Computed values

Crystal & Symmetry & Method & Band centre from the Fermi level (filled shells, Ge 4p) [eV] & Electrons per atom (filled shells, P 3p) & Band centre from the Fermi level (filled shells, P 3p) [eV] \\
\hline
La$_5$Ge$_3$P & #193 & DFT-r2SCAN & -1.35 & 3.6 & -2.43 \\